Task: estimate the PBEsol at r2SCAN's lattice result for F(O)-N(O) in hexagonal lanthanum(III) oxide (P-3m1) (charge 0, at a 6-fold site of O and a 4-fold site of O, Cs symmetry).
Answer: mean distance from N to 4 La neighbours (for the defect's N) 2.351 Å and mean distance from F to 6 La neighbours (for the defect's F) 2.810 Å